Computed values

electron-induced heterolytic cleavage SiFClBrI → SiFClI⁺ + Br⁻ in the gas phase by ωB97M-V//ωB97X-D3(BJ) (remark: not checked against measurements) -> thermochemical threshold energy at 0 K 8.42 eV